formula  symmetry  case  theory  remark  result
HoU2Ni9  R-3m  -  r2SCAN  -  bulk elastic modulus 162 GPa
Mg8Au6Al  R-3  -  r2SCAN  -  bulk elastic modulus 78 GPa
HfTaCO  P21/m  spin polarization neglected  r2SCAN  -  density 13.70 g cm⁻³; E_coh per atom 7.74 eV/atom; DOS at the Fermi level 0.313 per eV per atom
ScPd6Bi  Fm-3m  -  r2SCAN  with spin-orbit coupling  ΔE vs. competing phases 46 meV atom⁻¹
Cr3MnAl2  P4mm  -  r2SCAN  -  V/N 14 Å3/atom
Cu2ZnSnTe2Se2  C2  -  r²SCAN+rVV10  -  enthalpy of formation -0.3 eV/atom
Mg2GaAsN4  Pmn21  -  r2SCAN  -  modulus of elasticity in shear 83 GPa; tensile modulus 212 GPa
Fe-langasite Ba3Fe3NbSi2O14  -  -  HSE06  the magnetic order is undecided  magnetic moment 0.2 μB per atom
Zr2PS  R3m  -  r2SCAN  -  bulk elastic modulus 130 GPa
tetragonal NaTaO3  P4/mbm  (102)-oriented surface  r2SCAN  -  surface energy σ 1.1 J/m^2
Y5SiTe5  C2/m  -  r²SCAN+rVV10  -  magnetic moment 0.0 μB per atom
La2GeS  I41/amd  (100)-oriented surface  r²SCAN+rVV10  -  electron work function 3.3 eV
ordered MgSe0.2S0.8  R-3m  -  r²SCAN+rVV10  -  shallow-donor binding energy in the hydrogenic effective-mass approximation 28.1 meV; hydrogenic donor radius 17.4 Å; ε_static (point-charge screening) 14.5
Ba4Pd3Cu  Pmm2  -  r2SCAN  -  enthalpy of formation -0.4 eV/atom
Y3WO7  C2221  -  r2SCAN  -  modulus of elasticity in shear 58 GPa; tensile modulus 156 GPa
HfB12  Fm-3m  -  r²SCAN+rVV10  -  magnetic moment 0.0 μB per atom
Mn4FeGe  Cm  -  r2SCAN  -  bulk elastic modulus 91 GPa
PuMoC2  Pnma  -  r2SCAN  -  magnetic moment 0.0 μB per atom
La4O4Se3  Amm2  -  HSE06  -  magnetic moment 0.0 μB per atom
Cr8Mo7SbF48  R-3  -  r²SCAN+U  -  modulus of elasticity in shear 29 GPa; tensile modulus 67 GPa
Zr5Pt3  P63/mcm  -  r2SCAN  -  density 10.86 g cm⁻³; ΔE vs. competing phases 16 meV atom⁻¹; E_coh per atom 6.59 eV/atom; DOS at the Fermi level 0.97 per eV per atom
Ca2CeO4  Pbam  -  HSE06  -  calculated direct gap Eg^dir 4.17 eV; calculated band gap including spin-orbit coupling 3.99 eV
Mg4Sb2O9  P-1  -  r2SCAN  -  shallow-donor binding energy in the hydrogenic effective-mass approximation 90.7 meV; hydrogenic donor radius 8.4 Å; ε_static (point-charge screening) 9.4
Pr4Rh3Cu  Pmm2  -  r²SCAN+rVV10  -  average vacancy-set energy 1.58 eV
Fe2Co13  C2/m  (510)-oriented surface, slab: large  r2SCAN  -  meta-GGA (r2SCAN) adsorption energy for *O -0.64 eV
KNd2NbO6  C2/m  -  HSE06  4f levels left out  calculated direct gap Eg^dir 5.25 eV; calculated band gap including spin-orbit coupling 5.14 eV
Cu8Be15Ga8AlTe32  P-4  -  HSEsol  -  calculated energy band gap 0.0 eV
211 MAX phase V2AlC  -  isolated Se solute atom  r2SCAN  -  solution energy of Se on the C site 2.68 eV; enthalpy of solution of Se substituting for C at the solubility limit 4.55 eV; volume change per Se atom substituting for C 13.9 Å³
YZrN2  R-3m  (10-14)-oriented surface  r2SCAN  -  molecular H2O adsorption energy (DFT, r2SCAN) -0.64 eV
ZrNiPb  F-43m  -  r²SCAN+rVV10  -  magnetic moment 0.0 μB per atom
MgSnAsP  I212121  Ga_{Sn}  r²SCAN+rVV10, against HSE06's band edges  -  donor transition level below the conduction band minimum 1.60 eV; EA − EV 0.11 eV; ionisation energy of the defect's deepest level with respect to the closer band edge 0.11 eV
B2 ScRh  Pm-3m  -  r2SCAN  -  modulus of elasticity in shear 65 GPa; tensile modulus 171 GPa